DFT results

- bare Cu(111), reaction HfCl4 → HfCl3* + Cl* at a full inhibitor layer of diethyl sulfide (bound by Et2S → C4H9S* + ½ H2; 2.7 per nm²), less one molecule per cell,, 1.48 nm² cell: r2SCAN+rVV10 (remark: the inhibitors move aside, over an unknown barrier) reacting Hf-Cl distance at the transition state 3.09 Å, reacting Hf-Cu distance at the transition state 2.92 Å, reacting Cl-Cu distance at the transition state 2.37 Å
- bare ruthenium(0001), reaction HfCl4 → HfCl3* + Cl* at a full inhibitor layer of thiophene (bound by thiophene → C4H4S*; 2.5 per nm²), surface cell area 1.57 nm²: r2SCAN+rVV10 (remark: an unconfirmed saddle) reacting Hf-Cl distance at the transition state 3.16 Å, reacting Hf-Ru distance at the transition state 3.03 Å, reacting Cl-Ru distance at the transition state 2.90 Å